Simulation summary

When YGaAl4N6 (space group Cm) (same cell size and shape as ScGaAl4N6) is calculated with DFT (PBEsol), the mean electron mass is 0.29 electron masses.